| formula | space group | system | measured | theory | remark | result |
|---|---|---|---|---|---|---|
| K3FeO3 | C2/m | - | - | r2SCAN+rVV10 | - | formation enthalpy -1.66 eV/atom |
| BiLa2O3Br3 | P21/m | - | - | DFT (r2SCAN) | - | D_calc 6.37 g/cm3; energy of cohesion 5.13 eV/atom |
| rhombohedral holmium oxyfluoride | - | - | - | r2SCAN+rVV10 | 4f levels left out | computed energy band gap 5.60 eV |
| Sn2MnF6 | C2/c | - | - | r2SCAN+U | - | cell volume per atom 22.8 Å3/atom |
| Na2MoF6 | P42/mnm | - | - | r2SCAN+U | the magnetic order is undecided | largest atomic magnetic moment 1.11 μB; magnetisation μ_0M 0.18 T; ferromagnetic stabilization energy relative to the lowest competing magnetic order 0.0 meV per magnetic atom |
| ZnCoO4H4 | Cm | - | - | r2SCAN+rVV10 | - | cell volume per atom 7.9 Å3/atom |
| Pt2Co5V | Pmmn | - | - | DFT (r2SCAN) | - | D_calc 12.50 g/cm3; energy relative to competing phases 28 meV/atom; energy of cohesion 5.16 eV/atom; density of states at the Fermi level 0.45 per eV per atom |
| CoRbS2 | C2/c | kelvin: 600 | - | PBEsol+DMFT at 600 K | - | relative spectral weight of the magnetic ions at the poorer edge of that gap 0.0 % |
| Heusler GaCu2Sc | - | - | - | DFT (r2SCAN) | - | D_calc 6.97 g/cm3; energy of cohesion 4.06 eV/atom; density of states at the Fermi level 0.32 per eV per atom |
| RuCoBa2O6 | C2/m | - | - | DFT (r2SCAN) | - | cell volume per atom 13.3 Å3/atom |
| Al3PSe3 | Pmn21 | - | - | DFT (r2SCAN) | - | formation enthalpy -0.89 eV/atom |
| CoBaOS | Cmcm | - | - | PBEsol+U+V (U and V by linear response) | - | largest atomic magnetic moment from PBEsol+U+V 2.36 μB |
| MnF2 | P-31m | - | MnF2 (rutile, P42/mnm): ordered moment 5 μB (for Mn) | r2SCAN+U | - | largest atomic magnetic moment 4.30 μB; magnetisation μ_0M 0.50 T; ferromagnetic stabilization energy relative to the lowest competing magnetic order -21 meV per magnetic atom |
| IrScY2 | P21/c | - | - | DFT (PBE) | - | formation enthalpy -0.57 eV/atom |
| Gd3RbS5 | Cmcm | - | - | DFT (PBE) | - | largest atomic magnetic moment 6.86 μB; magnetisation μ_0M 0.00 T; ferromagnetic stabilization energy relative to the lowest competing magnetic order -6 meV per magnetic atom |
| HfMn6Ga2Ge4 | P6/mmm | - | - | DFT (r2SCAN) | - | largest atomic magnetic moment 2.45 μB; magnetisation μ_0M 0.82 T; absolute value of the spin polarization at E_F 30 %; ferromagnetic stabilization energy relative to the lowest competing magnetic order 25.3 meV per magnetic atom |